crystal, symmetry, system, theory, specific surface energy [J/m2]
Ti2TaMo6, C2/m, "(010) surface, 19.8 Å film", PET-MAD-S 1.6 (machine-learned potential), 2.98